Computed values

Within DFT-PBE, BaMnSb (space group Pnma, #62) is found to have a magnetization M of 1.33 μB/atom. Mn6AlBSb (space group P-6) (spins ferromagnetic) was studied in DFT (LDA), where its magnetization M equals 1.04 μB/atom. Within revPBE, RhCo₃ (space group Cmmm, #65) (biaxially strained by +0.8% in the (010) plane) is found to have a magnetization M of 1.47 μB/atom. CoAgCu2 (space group P4/mmm) (at 7.5 GPa) was studied in DFT-PBEsol, where its magnetization M equals 0.40 μB/atom.